Computed values

DFT (LDA) run on Ta2CN (space group P-6m2), (11-20) surface, 4.5 Å slab (remark: doubtful: it includes the strain energy of another functional's geometry) finished: surface formation energy = 3.47 J/m2
TM run on AuSn2Sb (space group R-3m), (11-20) surface, 8.4 Å film (remark: doubtful: it includes the strain energy of another functional's geometry) finished: surface formation energy = 0.67 J/m2
MACE-MPA-0 (machine-learned potential) run on Sr4Sb2O (space group I4mm), (100) surface, 12.3 Å slab (remark: doubtful) finished: surface formation energy = 0.61 J/m2
DFT-PBEsol run on BaAu2SnSb (space group I-4m2), (100) surface, 9.4 Å slab finished: surface formation energy = 0.68 J/m2
DFT-HSE06 run on Sc2Pt2Ga3Al (space group Cm), (010) surface, 10.5 Å slab (remark: doubtful: it includes the strain energy of another functional's geometry) finished: surface formation energy = 1.71 J/m2
rev-vdW-DF2 run on SrAg2GeSi (space group I4mm), (100) surface, 4.4 Å slab (remark: doubtful: it includes the strain energy of another functional's geometry) finished: surface formation energy = 1.06 J/m2
DFT-r2SCAN run on ScZr2Co (space group Pnma), (001) surface, 8.5 Å slab finished: surface formation energy = 1.77 J/m2
DFT-HSE06 run on CaYS2 (space group P63/mmc), (11-20) surface, 7.7 Å slab (remark: doubtful: it includes the strain energy of another functional's geometry) finished: surface formation energy = 1.01 J/m2
DFT-PBEsol run on ZrTiFe2 (space group P4/mmm), (110) surface, 8.5 Å slab finished: surface formation energy = 2.35 J/m2
DFT-HSE06 run on HfPt2Cu (space group I4/mmm), (100) surface, 5.9 Å slab (remark: doubtful: it includes the strain energy of another functional's geometry) finished: surface formation energy = 2.36 J/m2
HISS run on Ni2AgIn2 (space group P-3m1), (0001) surface, 10.4 Å slab (remark: doubtful: it includes the strain energy of another functional's geometry) finished: surface formation energy = 1.19 J/m2
PBEsol+D3 run on Cs2SnCl3Br (space group I4mm), (100) surface, 5.5 Å slab (remark: doubtful: it includes the strain energy of another functional's geometry) finished: surface formation energy = 0.21 J/m2
r2SCAN+D3(BJ) run on NaIBr2 (space group P63/mmc), (11-20) surface, 6.9 Å slab finished: surface formation energy = 0.18 J/m2
r2SCAN+SOC run on Ca3Mg4Y2 (space group P-3m1), (10-11) surface, 12.9 Å slab (remark: doubtful: it includes the strain energy of another functional's geometry) finished: surface formation energy = 0.81 J/m2
BLYP run on BaPdAg2In4 (space group R-3m), (10-10) surface, 4.0 Å slab (remark: doubtful: it includes the strain energy of another functional's geometry) finished: surface formation energy = 0.40 J/m2
DFT-r2SCAN run on Ag2CuPS4 (space group I-4), (100) surface, 8.3 Å slab finished: surface formation energy = 0.45 J/m2
DFT-PBEsol run on Ca4Mg (space group P-421c), (001) surface, 15.4 Å slab finished: surface formation energy = 0.63 J/m2
DFT-HSE06 run on Fe4Co4PtNi (space group Amm2), (010) surface, 5.4 Å slab (remark: doubtful: it includes the strain energy of another functional's geometry) finished: surface formation energy = 1.84 J/m2
DFT-PBEsol run on HgZnO2 (space group R-3m), (11-20) surface, 9.6 Å slab finished: surface formation energy = 0.47 J/m2
DFT-r2SCAN run on MgPtIn (space group I4mm), (100) surface, 12.1 Å slab finished: surface formation energy = 1.20 J/m2
DFT-PBEsol run on KCuH2 (space group C2/m), (110) surface, 4.2 Å slab finished: surface formation energy = 0.45 J/m2
DFT-PBEsol run on UReB4 (space group Cmmm), (010) surface, 9.3 Å film finished: surface formation energy = 3.04 J/m2
SevenNet-l3i5 (machine-learned potential) run on orthorhombic barium metagermanate, (100) surface, 4.6 Å slab finished: surface formation energy = 0.47 J/m2
PET-OMat-S (machine-learned potential) run on MgInVCl6 (space group P312), (11-20) surface, 9.5 Å slab finished: surface formation energy = 0.14 J/m2